Relaxed structures from a DFT study of a Si vacancy near the interface of SiO2 on Si0.75Ge0.25(110) strained to Si

They can include metastable forms and reference structures, such as a clean host or a free molecule. Learned potentials proposed many of the starting structures, and made any amorphous part.

A periodic cell (Ge24H6O73Si127), relaxed in r2SCAN:
230
Lattice="10.8886 0 0 0 11.5491 0 -0.1192 0.8476 31.2664" pbc="T T T"
Si 1.511 4.059 0.549
Si 1.495 0.285 0.638
Si 7.935 2.116 0.632
Si 7.965 6.038 0.632
Si 2.863 6 0.687
Si 1.464 7.864 0.665
Si 2.727 9.843 0.727
Si 6.628 0.172 0.842
Si 2.902 2.164 0.781
Si 6.685 4.09 0.839
Si 6.71 7.995 0.848
Si 8.074 9.895 0.815
Si 0.002 0.242 2.525
Si 9.49 2.141 2.465
Si 0.016 4.06 2.454
Si 9.494 5.966 2.458
Ge 0.007 7.898 2.579
Si 9.528 9.87 2.644
Si 4.036 5.992 2.717
Si 3.992 9.852 2.716
Si 5.356 0.192 2.786
Si 4.051 2.123 2.795
Ge 5.41 4.062 2.817
Ge 5.398 7.942 2.802
Si 8.168 2.117 4.485
Si 1.289 4.083 4.482
Si 8.199 5.972 4.483
Si 1.236 0.196 4.566
Si 6.777 0.223 4.636
Ge 2.613 2.123 4.65
Si 2.661 5.978 4.598
Si 1.298 7.881 4.617
Ge 8.179 9.836 4.636
Si 6.853 4.053 4.676
Si 6.824 7.874 4.681
Ge 2.649 9.834 4.661
Si 9.518 6.006 6.431
Ge 9.483 2.078 6.502
Ge -0.011 4.065 6.485
Si 4.061 5.964 6.504
Si 5.447 0.18 6.584
Ge 4.04 2.115 6.619
Si 5.444 4.056 6.565
Si -0.018 7.909 6.564
Si 5.424 7.881 6.572
Si 4.081 9.814 6.599
Si 9.503 9.807 6.625
Si -0.02 11.687 6.552
Ge 8.144 5.971 8.361
Si 8.121 2.11 8.473
Si 1.318 4.032 8.485
Si 6.769 4.024 8.486
Ge 2.703 5.977 8.476
Si 1.326 7.932 8.513
Si 6.75 7.893 8.518
Si 8.118 9.802 8.546
Si 6.783 11.735 8.514
Si 2.64 2.103 8.561
Si 2.819 9.736 8.599
Ge 1.324 11.655 8.564
Si 9.486 2.118 10.399
Si -0.027 4.028 10.409
Ge 5.377 4.004 10.431
Si 4.107 6.011 10.407
Ge 9.507 5.998 10.368
Si 3.975 2.096 10.467
Si -0.033 7.966 10.457
Ge 5.404 11.722 10.479
Si 10.749 11.675 10.521
Si 5.684 7.717 10.599
Si 4.204 9.663 10.582
Si 9.318 9.74 10.581
Ge 7.833 6.243 12.122
Si 8.137 2.188 12.316
Si 1.32 4.128 12.335
Ge 2.714 6.084 12.333
Si 2.646 2.179 12.394
Si 6.766 4.103 12.355
Si 1.303 8.014 12.405
Si 2.741 9.871 12.428
Si 1.341 11.771 12.363
Si 6.742 11.842 12.451
Ge 7.829 9.705 12.67
Si 9.342 6.205 14.127
Ge 9.532 2.274 14.234
Si 10.81 4.277 14.208
Ge 4.282 6.269 14.214
Si 5.382 0.399 14.349
Si 4.025 2.285 14.3
Si 5.436 4.162 14.286
Si 10.817 8.018 14.327
Si 5.688 8.316 14.272
Ge 0.006 11.816 14.343
Si 9.455 9.911 14.427
Si 4.058 10.005 14.393
Si 1.455 4.269 16.05
Ge 8.067 6.146 16.139
Si 2.729 2.282 16.234
Si 6.748 4.167 16.226
Si 2.827 6.169 16.167
Ge 8.211 2.269 16.256
Ge 1.308 8.034 16.324
Si 8.102 10.001 16.332
Si 1.356 11.922 16.324
Si 6.758 11.91 16.26
Si 6.712 8.123 16.394
Si 2.716 9.988 16.366
Si 0.217 4.315 18.004
Si 9.518 6.03 17.999
Si 9.71 2.421 18.137
Si 4.092 2.267 18.184
Si 5.457 4.172 18.196
Si 4.059 6.059 18.163
Si 10.681 8.047 18.228
Si 9.439 10.062 18.215
Si 5.445 11.873 18.207
Si -0.002 11.9 18.27
Si 5.295 8.019 18.36
Si 4.002 10.038 18.376
O 8.585 5.595 19.296
H 3.188 2.276 19.374
O 8.703 2.856 19.37
O 1.051 4.426 19.44
O 3.12 6.041 19.516
O 6.439 11.796 19.525
O 6.408 4.144 19.553
O 8.556 10.175 19.607
O 0.896 11.691 19.638
O 6.098 7.74 19.796
O 3.135 10.325 19.763
Si 7.985 4.213 19.901
Si 1.933 5.401 20.396
Si 0.29 7.976 20.51
Si 7.422 10.929 20.471
Si 1.783 10.714 20.583
O 1.051 6.617 20.994
O 1.056 9.327 20.979
H 9.854 7.984 21.159
Si 6.11 8.254 21.326
O 6.634 9.786 21.305
O 8.272 4.233 21.465
O 8.073 11.963 21.525
O 2.518 4.554 21.632
O 4.631 8.271 22.005
O 1.988 11.496 21.971
O 6.999 7.279 22.292
O 3.11 2.148 22.585
O 4.958 4.038 22.566
Si 3.362 3.74 22.719
Si 8.731 4.66 22.933
Si 7.699 0.886 23.024
O 6.61 2.069 23.018
O 9.198 6.218 23.025
Si 2.102 1.025 23.167
O 9.964 3.758 23.43
Si 8.107 7.329 23.493
O 0.72 1.735 23.626
Si 6.085 3.474 23.6
Si 4.449 8.383 23.613
O 8.422 8.922 23.676
O 9.04 1.316 23.787
O 7.374 4.433 23.812
O 7.017 11.216 23.804
O 3.209 9.325 23.994
Si 10.222 2.336 24.168
O 2.931 4.106 24.25
O 4.122 6.904 24.211
O 5.824 8.968 24.257
Si 7.229 9.762 24.428
O 2.695 11.827 24.483
O 0.793 10.127 24.847
H 0.371 9.266 24.864
O 5.336 3.325 25.039
Si 2.393 10.313 24.988
O 7.824 6.892 25.051
Si 3.88 3.836 25.547
Si 3.602 6.729 25.74
O 10.151 2.581 25.775
O 1.996 6.985 25.831
O 7.591 9.964 25.991
O 10.286 7.176 26.134
O 9.061 4.904 26.331
O 3.985 5.264 26.311
Si 8.803 6.5 26.284
H 6.663 0.735 26.548
O 3.242 2.71 26.501
O 2.872 10.059 26.522
O 4.362 7.87 26.582
Si 9.47 3.463 26.948
Si 0.81 7.048 26.925
Si 6.768 10.909 27.036
O 5.311 10.282 27.233
Si 4.065 9.289 27.302
O 8.143 2.801 27.615
O 8.125 7.048 27.641
O 1.375 1.313 27.8
Si 2.653 2.289 27.934
O 0.896 5.769 27.884
O 1.028 8.316 27.887
O 10.479 3.607 28.209
O 7.489 10.877 28.483
O 9.874 12.027 28.574
O 2.184 3.633 28.716
O 9.699 9.423 28.72
O 3.754 1.487 28.816
Si 0.805 4.472 28.821
O 7.387 4.94 28.925
O 3.842 8.875 28.858
Si 7.467 3.341 28.988
Si 7.418 6.54 28.994
Si 0.551 12.123 28.974
O 5.946 2.822 29.081
O 5.907 7.124 29.081
Si 0.375 9.181 29.067
O 1.128 10.615 29.142
Si 8.949 10.804 29.118
Si 4.808 2.042 29.909
Si 4.754 7.968 29.852
O 8.321 2.889 30.305
O 8.31 6.967 30.292
O 0.675 1.322 30.409
O 0.561 4.861 30.372
O 0.498 8.494 30.524
O 3.771 6.953 30.652
O 8.889 10.876 30.728
O 5.515 0.873 30.774
O 3.997 3.015 30.917
O 5.508 8.969 30.872
H 3.561 10.707 30.861
H 5.585 4.985 30.994

A periodic cell (Ge24H6O73Si127), relaxed in r2SCAN:
230
Lattice="10.8886 0 0 0 11.5491 0 -0.1192 0.8476 31.2664" pbc="T T T"
Si 1.509 4.057 0.547
Si 1.495 0.283 0.622
Si 7.927 2.113 0.633
Si 7.957 6.036 0.621
Si 1.462 7.858 0.637
Si 2.865 5.993 0.676
Si 2.725 9.838 0.681
Si 6.617 0.173 0.847
Si 2.896 2.163 0.778
Si 6.68 4.087 0.832
Si 6.703 7.996 0.803
Si 8.067 9.899 0.798
Si 9.498 5.953 2.446
Si 0.004 0.242 2.511
Si 9.487 2.132 2.461
Si 0.015 4.049 2.45
Ge 0.004 7.889 2.55
Si 9.534 9.868 2.615
Si 4.032 5.978 2.706
Ge 5.388 7.935 2.746
Si 3.983 9.845 2.667
Si 5.339 0.189 2.789
Si 4.034 2.124 2.8
Ge 5.413 4.05 2.816
Si 8.178 2.085 4.491
Si 1.253 4.084 4.5
Si 8.211 5.95 4.474
Si 1.23 0.199 4.558
Si 6.772 0.207 4.635
Si 2.649 5.967 4.584
Si 1.284 7.87 4.59
Si 6.852 7.856 4.587
Ge 2.627 9.83 4.598
Ge 8.189 9.835 4.601
Ge 2.602 2.132 4.666
Si 6.872 4.033 4.668
Si 5.452 7.878 6.443
Ge 9.473 2.022 6.534
Ge 10.809 4.044 6.504
Si 4.069 5.955 6.472
Si 9.452 6.016 6.484
Si 10.839 7.892 6.529
Si 4.098 9.788 6.479
Ge 4.07 2.122 6.613
Si 5.467 4.063 6.553
Si 9.508 9.809 6.591
Si 0.044 11.656 6.589
Si 5.445 11.714 6.589
Ge 2.634 5.858 8.395
Si 1.339 7.853 8.427
Si 8.086 2.11 8.508
Si 1.282 3.93 8.469
Si 6.766 4.056 8.495
Ge 8.067 6.049 8.459
Si 6.647 8.002 8.452
Si 2.978 9.512 8.521
Si 8.12 9.836 8.5
Si 2.727 2.075 8.585
Ge 1.511 11.565 8.577
Si 6.739 11.724 8.566
Si 4.743 8.254 9.833
Si 3.985 6.085 10.321
Si 9.489 2.141 10.408
Si 10.844 4.058 10.406
Ge 9.522 6.069 10.423
Si 0.057 7.986 10.404
Si 9.496 9.816 10.414
Si 4.045 2.158 10.527
Ge 5.424 4.15 10.461
Si -0.028 11.748 10.459
Ge 5.447 11.717 10.632
Si 4.805 9.572 11.709
Si 1.306 4.139 12.336
Ge 2.662 6.1 12.298
Si 2.673 2.229 12.415
Si 8.182 2.291 12.367
Si 6.83 4.284 12.398
Ge 8.084 6.401 12.364
Si 1.298 8.049 12.424
Ge 8.171 9.784 12.428
Si 1.357 11.836 12.362
Si 6.856 11.871 12.517
Si 2.682 9.93 12.616
Ge 4.159 6.261 14.212
Si 5.335 8.388 14.151
Si 4.071 2.308 14.308
Ge 9.56 2.311 14.281
Si 5.444 4.223 14.297
Si 0.022 4.253 14.292
Si 9.498 6.152 14.275
Ge 0.017 11.841 14.34
Si -0.005 8.021 14.395
Si 9.505 9.894 14.404
Si 5.399 11.931 14.384
Si 3.88 10.111 14.63
Si 1.502 4.258 16.131
Si 6.742 4.204 16.247
Si 2.808 6.191 16.21
Ge 8.044 6.188 16.164
Si 6.647 8.167 16.221
Si 2.775 2.288 16.264
Ge 8.208 2.301 16.279
Si 8.084 10.011 16.269
Si 6.763 11.937 16.292
Ge 1.317 8.066 16.405
Si 1.306 11.991 16.368
Si 2.621 10.069 16.575
Si 0.194 4.323 18.039
Si 9.482 6.049 18.034
Si 4.112 2.288 18.219
Si 9.681 2.436 18.185
Si 5.452 4.209 18.219
Si 4.063 6.099 18.18
Si 9.411 10.055 18.184
Si 5.461 11.907 18.249
Si 5.298 8.064 18.321
Si 10.656 8.051 18.266
Si -0.049 11.918 18.294
Si 4.004 10.089 18.472
H 3.189 2.295 19.395
O 8.652 2.871 19.396
O 8.595 5.61 19.359
O 1.028 4.457 19.472
O 3.105 6.08 19.52
O 6.387 4.198 19.586
O 8.512 10.173 19.566
O 0.908 11.655 19.612
O 6.446 11.849 19.572
O 6.142 7.789 19.743
Si 7.963 4.234 19.94
O 3.201 10.374 19.896
Si 1.931 5.426 20.412
Si 0.284 7.991 20.544
Si 7.428 10.941 20.479
Si 1.785 10.729 20.616
O 1.05 6.633 21.028
O 1.075 9.331 20.995
H 9.859 8.014 21.215
Si 6.132 8.261 21.291
O 6.636 9.8 21.31
O 8.249 4.226 21.503
O 8.12 11.946 21.536
O 2.542 4.57 21.63
O 4.649 8.246 21.967
O 1.916 11.532 21.995
O 7.026 7.286 22.255
O 3.118 2.155 22.58
O 4.976 4.034 22.569
Si 3.378 3.747 22.715
Si 7.727 0.883 23.027
O 6.642 2.071 23.011
Si 8.728 4.661 22.961
O 9.202 6.217 23.033
Si 2.105 1.049 23.186
O 9.965 3.764 23.451
Si 8.111 7.336 23.479
Si 6.098 3.465 23.606
Si 4.453 8.376 23.573
O 0.745 1.775 23.674
O 8.427 8.928 23.668
O 9.065 1.31 23.797
O 7.375 4.433 23.846
O 7.026 11.222 23.803
O 3.217 9.329 23.946
Si 10.229 2.345 24.191
O 2.942 4.109 24.245
O 4.115 6.902 24.18
O 5.825 8.965 24.221
Si 7.226 9.761 24.416
O 2.718 11.83 24.479
H 0.388 9.266 24.784
O 0.805 10.129 24.81
O 5.336 3.298 25.036
O 7.818 6.901 25.039
Si 2.406 10.308 24.955
Si 3.888 3.832 25.543
Si 3.611 6.727 25.716
O 10.148 2.582 25.796
O 2.005 6.98 25.823
O 7.569 9.953 25.984
O 10.287 7.159 26.111
O 9.041 4.901 26.325
O 4.007 5.267 26.292
Si 8.798 6.499 26.27
H 6.634 0.728 26.517
O 3.24 2.72 26.502
O 4.383 7.87 26.544
O 2.876 10.04 26.489
Si 0.809 7.048 26.908
Si 9.457 3.469 26.956
Si 6.753 10.91 27.022
Si 4.063 9.275 27.28
O 5.302 10.278 27.251
O 8.136 2.792 27.617
O 8.128 7.047 27.631
O 1.372 1.321 27.79
Si 2.648 2.298 27.934
O 0.898 5.781 27.884
O 1.01 8.33 27.855
O 10.464 3.626 28.216
O 7.484 10.903 28.464
O 9.872 12.037 28.556
O 2.174 3.64 28.715
O 9.687 9.434 28.71
O 3.744 1.495 28.819
Si 0.797 4.484 28.821
O 3.819 8.836 28.826
O 7.395 4.933 28.918
Si 7.463 3.334 28.99
Si 7.418 6.532 28.98
Si 0.365 9.185 29.045
Si 0.547 12.129 28.961
O 5.94 2.821 29.084
O 5.899 7.1 29.055
O 1.119 10.619 29.126
Si 8.942 10.82 29.101
Si 4.751 7.952 29.823
Si 4.801 2.045 29.912
O 8.316 2.88 30.307
O 8.304 6.963 30.281
O 0.668 1.326 30.397
O 0.553 4.869 30.373
O 0.497 8.485 30.495
O 3.782 6.946 30.649
O 8.877 10.898 30.71
O 5.502 0.874 30.78
O 5.523 8.973 30.809
H 3.544 10.7 30.803
O 3.995 3.022 30.919
H 5.578 4.979 30.989

A periodic cell (Ge24H6O73Si127, charge +1, net moment 1 μB), relaxed in r2SCAN:
230
Lattice="10.8886 0 0 0 11.5491 0 -0.1192 0.8476 31.2664" pbc="T T T"
Si 1.501 4.088 0.536
Si 1.479 0.313 0.615
Si 7.919 2.144 0.622
Si 7.951 6.064 0.623
Si 2.851 6.029 0.673
Si 1.448 7.891 0.653
Si 2.71 9.871 0.703
Si 6.617 0.199 0.84
Si 2.888 2.19 0.764
Si 6.669 4.119 0.828
Si 6.701 8.024 0.831
Si 8.064 9.923 0.802
Si 0.004 4.098 2.443
Si 10.877 0.282 2.506
Si 9.477 2.181 2.451
Si 9.48 6.002 2.455
Ge -0.006 7.932 2.57
Si 9.52 9.908 2.628
Si 4.019 6.029 2.706
Si 3.974 9.888 2.691
Si 5.336 0.227 2.776
Si 4.032 2.16 2.783
Ge 5.391 4.099 2.804
Ge 5.38 7.978 2.78
Si 1.221 0.244 4.544
Si 8.145 2.165 4.463
Si 1.27 4.13 4.474
Si 8.181 6.013 4.48
Si 6.761 0.268 4.619
Ge 2.596 2.17 4.64
Si 2.647 6.02 4.59
Si 1.282 7.921 4.606
Ge 2.629 9.876 4.634
Ge 8.165 9.88 4.615
Si 6.832 4.099 4.662
Si 6.809 7.92 4.654
Si 9.49 6.056 6.439
Si 10.839 0.204 6.519
Ge 9.453 2.136 6.479
Ge 10.856 4.114 6.478
Si 4.051 6.011 6.495
Si 5.405 7.934 6.54
Si 10.848 7.952 6.55
Si 5.434 0.23 6.567
Ge 4.025 2.168 6.606
Si 5.434 4.103 6.558
Si 4.061 9.871 6.565
Si 9.494 9.86 6.598
Ge 8.115 6.02 8.386
Si 6.771 0.237 8.494
Si 8.113 2.156 8.464
Si 1.302 4.081 8.475
Si 6.757 4.068 8.482
Ge 2.689 6.022 8.464
Si 1.311 7.976 8.488
Si 6.742 7.969 8.479
Si 2.743 9.825 8.523
Si 8.119 9.86 8.521
Ge 1.282 11.741 8.523
Si 2.642 2.159 8.562
Si 9.47 2.147 10.396
Si -0.021 4.039 10.422
Ge 5.399 4.088 10.443
Ge 9.534 6.045 10.359
Si 4.078 6.065 10.413
Si 5.456 7.927 10.417
Si 3.986 2.176 10.47
Si -0.011 8.002 10.452
Si 4.065 9.823 10.499
Si 9.336 9.773 10.538
Si 10.749 11.712 10.506
Ge 5.397 11.791 10.457
Si 8.141 2.151 12.328
Si 1.33 4.129 12.347
Ge 2.706 6.09 12.345
Ge 8.134 6.055 12.323
Si 2.659 2.181 12.397
Si 6.768 4.096 12.392
Si 1.303 8.024 12.413
Si 2.714 9.896 12.425
Si 1.321 11.794 12.363
Si 6.736 11.788 12.431
Ge 7.848 9.613 12.594
Ge 4.255 6.214 14.234
Si 4.039 2.245 14.303
Ge 9.526 2.234 14.255
Si 5.44 4.128 14.319
Si 0.001 4.179 14.269
Si 9.492 6.117 14.286
Si 5.649 8.231 14.292
Ge -0.008 11.769 14.342
Si 5.404 11.903 14.345
Si -0.019 7.998 14.367
Si 9.441 9.846 14.409
Si 4.063 9.979 14.374
Si 1.503 4.197 16.105
Si 2.832 6.124 16.198
Ge 8.086 6.098 16.202
Si 2.767 2.214 16.255
Ge 8.217 2.232 16.279
Si 6.755 4.129 16.254
Si 8.11 9.96 16.326
Si 1.364 11.873 16.319
Si 6.768 11.871 16.264
Ge 1.338 8.006 16.362
Si 6.727 8.081 16.394
Si 2.745 9.951 16.37
Si 0.236 4.271 18.041
Si 9.54 5.991 18.052
Si 4.113 2.218 18.211
Si 9.722 2.381 18.16
Si 5.466 4.135 18.227
Si 4.072 6.026 18.186
Si 9.45 10.02 18.217
Si 5.47 11.837 18.221
Si 10.699 8.015 18.257
Si 0.01 11.856 18.272
Si 5.312 7.983 18.37
Si 4.026 10.009 18.387
H 3.195 2.217 19.389
O 8.712 2.814 19.387
O 8.625 5.553 19.355
O 1.069 4.388 19.471
O 3.113 6.034 19.52
O 6.474 11.772 19.523
O 6.429 4.115 19.569
O 8.573 10.146 19.607
O 0.911 11.644 19.631
O 6.121 7.713 19.796
O 3.151 10.293 19.763
Si 8.003 4.169 19.939
Si 1.945 5.379 20.42
Si 0.305 7.956 20.543
Si 7.445 10.903 20.483
Si 1.804 10.688 20.594
O 1.052 6.587 21.014
O 1.086 9.3 20.999
H 9.865 7.976 21.181
Si 6.125 8.227 21.331
O 6.647 9.76 21.301
O 8.277 4.173 21.501
O 8.092 11.941 21.531
O 2.555 4.544 21.644
O 4.643 8.242 21.997
O 2.008 11.492 21.964
O 7.015 7.251 22.287
O 3.13 2.137 22.587
O 4.986 4.019 22.584
Si 3.391 3.725 22.736
Si 7.719 0.865 23.034
O 6.627 2.046 23.037
Si 8.748 4.631 22.96
O 9.208 6.192 23.025
Si 2.121 1.015 23.17
O 9.991 3.741 23.448
Si 8.119 7.306 23.493
O 0.739 1.72 23.634
Si 6.106 3.45 23.625
Si 4.458 8.362 23.607
O 8.436 8.899 23.673
O 9.061 1.296 23.791
O 7.396 4.405 23.845
O 7.034 11.19 23.801
O 3.221 9.312 23.979
Si 10.241 2.316 24.181
O 4.125 6.887 24.211
O 5.837 8.943 24.242
O 2.949 4.094 24.259
Si 7.241 9.736 24.427
O 2.714 11.81 24.478
H 0.37 9.26 24.837
O 0.797 10.118 24.807
O 7.828 6.875 25.049
Si 2.396 10.296 24.971
O 5.348 3.308 25.059
Si 3.894 3.829 25.562
Si 3.611 6.724 25.744
O 10.156 2.563 25.788
O 2.007 6.989 25.839
O 7.591 9.94 25.992
O 10.29 7.177 26.124
O 9.075 4.9 26.332
O 3.995 5.261 26.32
Si 8.812 6.495 26.283
H 6.684 0.73 26.514
O 3.244 2.71 26.513
O 2.853 10.036 26.509
O 4.376 7.869 26.577
Si 0.81 7.048 26.922
Si 9.47 3.456 26.95
Si 6.765 10.908 27.015
O 5.296 10.301 27.198
Si 4.064 9.291 27.284
O 8.133 2.807 27.611
O 8.133 7.048 27.637
O 1.365 1.316 27.792
Si 2.642 2.29 27.939
O 0.891 5.762 27.871
O 1.014 8.311 27.897
O 10.469 3.6 28.22
O 7.467 10.882 28.474
O 9.857 12.034 28.555
O 2.172 3.631 28.727
O 9.679 9.431 28.715
O 3.736 1.489 28.831
Si 0.794 4.474 28.817
O 3.843 8.89 28.843
O 7.374 4.951 28.927
Si 7.455 3.352 28.979
Si 7.417 6.551 28.988
Si 0.532 12.131 28.96
O 5.933 2.832 29.075
O 5.91 7.143 29.081
Si 0.354 9.188 29.061
O 1.107 10.623 29.139
Si 8.93 10.815 29.102
Si 4.753 7.989 29.84
Si 4.797 2.056 29.906
O 8.306 2.905 30.302
O 8.307 6.979 30.291
O 0.65 1.337 30.394
O 0.547 4.883 30.366
O 0.469 8.511 30.526
O 3.769 6.981 30.65
O 8.872 10.901 30.715
O 5.504 0.89 30.778
H 3.547 10.731 30.839
O 3.996 3.037 30.918
O 5.5 8.999 30.859
H 5.565 5.016 30.987

A periodic cell (Ge24H6O73Si127, charge +1, net moment 1 μB), relaxed in r2SCAN:
230
Lattice="10.8886 0 0 0 11.5491 0 -0.1192 0.8476 31.2664" pbc="T T T"
Si 1.526 4.112 0.537
Si 1.513 0.34 0.609
Si 7.955 2.179 0.626
Si 7.99 6.097 0.625
Si 2.882 6.053 0.677
Si 1.486 7.919 0.651
Si 2.749 9.901 0.699
Si 6.655 0.234 0.848
Si 2.919 2.221 0.765
Si 6.708 4.153 0.831
Si 6.735 8.053 0.842
Si 8.095 9.954 0.797
Si 0.03 0.324 2.5
Si 9.52 2.224 2.451
Si 0.043 4.142 2.452
Si 9.52 6.045 2.456
Ge 0.038 7.972 2.569
Si 9.565 9.947 2.607
Si 4.055 6.065 2.714
Si 4.016 9.927 2.689
Si 5.375 0.271 2.781
Si 4.07 2.202 2.78
Ge 5.431 4.139 2.806
Ge 5.417 8.013 2.795
Si 1.267 0.296 4.533
Si 8.198 2.219 4.467
Si 1.312 4.184 4.484
Si 8.223 6.063 4.482
Si 6.811 0.319 4.616
Ge 2.637 2.224 4.634
Si 2.694 6.069 4.605
Si 1.327 7.965 4.604
Ge 2.669 9.923 4.63
Ge 8.209 9.928 4.584
Si 6.879 4.147 4.659
Si 6.854 7.969 4.669
Si 9.526 6.113 6.446
Si 0.002 0.266 6.503
Ge 9.51 2.202 6.487
Ge 0.027 4.19 6.501
Si 4.107 6.067 6.512
Si 0.007 8.001 6.544
Si 9.551 9.918 6.547
Si 5.473 0.286 6.554
Ge 4.076 2.231 6.592
Si 5.485 4.161 6.553
Si 5.453 7.994 6.566
Si 4.106 9.925 6.561
Ge 8.139 6.08 8.387
Si 8.178 9.93 8.442
Ge 1.353 0.268 8.491
Si 6.804 0.292 8.479
Si 2.693 2.236 8.538
Si 8.141 2.211 8.455
Si 6.787 4.124 8.49
Si 1.373 4.172 8.505
Ge 2.807 6.114 8.525
Si 1.371 8.019 8.477
Si 6.792 8.049 8.515
Si 2.786 9.879 8.513
Ge 5.393 0.324 10.425
Si 9.486 2.184 10.388
Si -0.002 4.073 10.421
Ge 9.556 6.088 10.356
Si 0.035 8.034 10.417
Si 9.458 9.863 10.399
Si 10.825 11.787 10.448
Si 3.991 2.255 10.465
Ge 5.424 4.16 10.454
Si 4.224 6.216 10.513
Si 4.086 9.892 10.502
Si 5.669 8.139 10.578
Ge 7.87 9.598 12.221
Si 8.136 2.139 12.316
Si 1.333 4.132 12.347
Ge 8.19 6.003 12.342
Si 2.657 2.18 12.393
Si 6.759 4.088 12.415
Ge 2.71 6.093 12.352
Si 1.304 8.024 12.404
Si 2.714 9.897 12.424
Si 1.319 11.792 12.354
Si 6.727 11.765 12.385
Ge 9.501 2.19 14.247
Si 4.031 2.165 14.297
Si -0.013 4.131 14.269
Si 5.408 4.062 14.341
Ge 4.104 6.071 14.339
Si 9.491 6.073 14.316
Si -0.053 7.971 14.338
Si 9.313 9.745 14.268
Ge 10.799 11.687 14.288
Si 5.398 11.813 14.325
Si 4.014 9.914 14.405
Si 5.411 8.037 14.491
Si 1.417 4.097 16.147
Si 2.709 2.133 16.227
Ge 8.049 6.04 16.209
Si 8.047 9.882 16.244
Ge 8.188 2.175 16.274
Si 6.721 4.069 16.275
Si 2.7 6.029 16.264
Si 1.272 11.803 16.298
Si 6.736 11.812 16.255
Ge 1.267 7.966 16.365
Si 2.676 9.909 16.383
Si 6.67 8.004 16.452
Si 0.169 4.185 18.086
Si 9.491 5.924 18.065
Si 4.051 2.151 18.189
Si 9.647 2.313 18.191
Si 5.398 4.079 18.235
Si 4.002 5.975 18.212
Si 9.382 9.959 18.16
Si 5.419 11.782 18.208
Si 10.633 7.963 18.261
Si -0.062 11.795 18.266
Si 5.266 7.921 18.402
Si 3.976 9.953 18.39
O 8.538 5.489 19.341
H 3.135 2.139 19.368
O 8.597 2.741 19.387
O 1.031 4.325 19.496
O 8.464 10.103 19.523
O 6.389 11.744 19.537
O 6.34 4.064 19.594
O 3.072 5.985 19.567
O 0.85 11.565 19.614
O 6.056 7.643 19.833
O 3.116 10.26 19.77
Si 7.92 4.112 19.941
Si 1.89 5.33 20.447
Si 0.256 7.921 20.546
Si 7.388 10.865 20.459
Si 1.761 10.643 20.593
O 0.977 6.537 21.015
O 1.06 9.248 21.009
H 9.814 7.964 21.18
O 6.618 9.716 21.296
Si 6.08 8.19 21.352
O 8.242 4.135 21.495
O 8.07 11.893 21.497
O 2.495 4.511 21.683
O 4.6 8.232 22.018
O 1.96 11.47 21.952
O 6.965 7.218 22.316
O 3.112 2.105 22.592
O 4.956 3.997 22.58
Si 3.364 3.694 22.75
Si 8.722 4.611 22.946
Si 7.703 0.844 22.997
O 6.617 2.031 22.995
O 9.179 6.174 23.003
Si 2.093 0.986 23.163
O 9.971 3.729 23.435
Si 8.097 7.285 23.493
O 0.718 1.705 23.627
Si 6.09 3.426 23.605
Si 4.434 8.35 23.628
O 8.409 8.881 23.653
O 9.045 1.282 23.753
O 7.375 4.388 23.837
O 7.016 11.179 23.778
O 3.186 9.282 24.003
Si 10.218 2.301 24.166
O 4.131 6.87 24.232
O 2.942 4.063 24.279
O 5.813 8.945 24.253
Si 7.225 9.729 24.412
O 2.684 11.783 24.472
H 0.34 9.243 24.909
O 0.773 10.097 24.856
O 5.348 3.274 25.047
Si 2.374 10.276 24.993
O 7.838 6.863 25.055
Si 3.906 3.808 25.567
O 10.132 2.546 25.773
Si 3.624 6.705 25.766
O 2.02 6.966 25.86
O 7.597 9.942 25.971
O 10.308 7.186 26.122
O 9.104 4.903 26.335
O 4.018 5.239 26.327
Si 8.832 6.497 26.284
H 6.69 0.731 26.498
O 3.272 2.692 26.529
O 2.86 10.032 26.525
O 4.38 7.856 26.601
Si 9.481 3.453 26.946
Si 0.82 7.047 26.935
Si 6.776 10.909 26.998
O 5.309 10.297 27.185
Si 4.077 9.29 27.292
O 8.14 2.822 27.613
O 8.161 7.059 27.638
O 1.388 1.319 27.796
O 0.878 5.767 27.892
O 1.031 8.313 27.905
Si 2.663 2.292 27.955
O 10.492 3.584 28.21
O 7.486 10.885 28.452
O 9.876 12.043 28.545
O 2.187 3.64 28.73
O 9.698 9.439 28.713
Si 0.801 4.469 28.825
O 3.752 1.499 28.858
O 7.397 4.974 28.934
O 3.868 8.909 28.858
Si 7.472 3.374 28.982
Si 7.448 6.573 28.993
Si 0.548 12.139 28.962
O 5.95 2.856 29.073
O 5.945 7.175 29.09
Si 0.372 9.197 29.066
O 1.123 10.632 29.143
Si 8.946 10.825 29.088
Si 4.822 2.082 29.916
Si 4.785 8.013 29.853
O 8.329 2.928 30.301
O 8.344 7.004 30.291
O 0.668 1.35 30.394
O 0.558 4.877 30.376
O 0.492 8.53 30.535
O 3.808 6.997 30.661
O 8.884 10.923 30.697
O 5.538 0.924 30.79
H 3.583 10.764 30.833
O 4.029 3.076 30.921
O 5.526 9.024 30.875
H 5.604 5.05 30.991
